Mn3RhAl4 [P2/m, #10] by r2SCAN => mean Bader charge (Mn) -0.61 e, mean Bader charge (Rh) -2.53 e, mean Bader charge (Al) 1.09 e
Na3NdTb2Se6 [C2/m, #12] by r2SCAN+rVV10 => mean electron mass 0.49 electron masses
ZnPt2Se3 [P-3m1] by r2SCAN => field gradient Vzz (Zn) -1.59 ×10²¹ V/m², field gradient's asymmetry (Zn) 0.00, quadrupole coupling size (Zn) 4.68 MHz, highest NQR line (Zn) 1.40 MHz, field gradient Vzz (Se) -7.49 ×10²¹ V/m², field gradient's asymmetry (Se) 0.21
Sr6ZnIr2O12 [C2/m, #12] by r2SCAN => field gradient Vzz (Zn) -6.14 ×10²¹ V/m², field gradient's asymmetry (Zn) 0.02, quadrupole coupling size (Zn) 18.1 MHz, highest NQR line (Zn) 5.43 MHz